First-principles data

crystal & symmetry & case & theory & result \\
\hline
Sn$_3$Np & Pm-3m & +3% equibiaxial strain in (001) & DFT-PBEsol & density 10.06 g/cm³; mean distance to the nearest neighbour 3.230 Å; shortest distance from Np to its first shell of neighbours 3.230 Å; longest distance from Np to its first shell of neighbours 3.326 Å; strain normal to the (001) plane -3.052 % \\
CoPdPtFe & I-4m2 & - & DFT-PBEsol & density of states within about 0.2 eV of the Fermi level 0.731 states/eV per atom; mean Fermi velocity 3.489 10⁵ m/s; spin polarisation near the Fermi level -51.27 %; largest spin moment on one atom 2.965 μB; orbital moment of the most magnetic element 0.074 μB \\
ReV$_2$S$_3$Se$_3$ & Cm & - & DFT-PBEsol & net magnetic moment 0.08 μB/atom \\
Sr2Pb4I11Br & Pm & - & MGGAC & calculated smallest direct gap 3.113 eV \\